DFT results

We ran DFT-PBEsol on CuPd2Sc (space group I4/mmm) and found that its Debye temperature from elastic constants is 346.2 K.

We ran DFT-PBEsol on Al3Sc5 (space group P4/mmm) and found that its calculated band gap Eg is 0.00 eV.